α-cristobalite SiO2(101) slab terminated by 4.9 single Si–OH groups per nm² of surface, etch step (*O)3SiH + HCl(g) → (*O)3SiCl + H2(g) (HCl replacing H), cell area 1.63 nm² | r2SCAN+rVV10 | calculated gap of the thin slab with its surface states (before the step): 6.71 eV | calculated gap of the thin slab with its surface states (at the transition state): 5.50 eV | calculated gap of the thin slab with its surface states (after the step, with any gaseous product gone): 6.58 eV
β-Si3N4(0001) with 6.0 NH2 and 6.0 NH per nm², etch step (*N)2(*NH)SiCl + H2O(g) → (*N)2SiCl(OH)···*NH2 (H2O adding across the Si-N back bond (to *NH)), 1.50 nm² cell | HSE06-D3(BJ)//r2SCAN+rVV10 | calculated gap of the thin slab with its surface states (before the step): 4.36 eV | highest occupied level of the slab (before the step, relative to vacuum): -5.13 eV | lowest unoccupied level of the slab (before the step, relative to vacuum): -0.77 eV | calculated gap of the thin slab with its surface states (at the transition state): 4.56 eV
Si(111) with a monolayer of H (one on each outermost Si atom), etch step (*Si)3SiBr + HBr(g) → (*Si)2SiBr2 + *SiH (HBr breaking the Si-Si back bond), cell area 1.15 nm² | r2SCAN+rVV10 (remark: its k-points omit Γ, so the gap may be too wide) | calculated gap of the thin slab with its surface states (before the step): 1.43 eV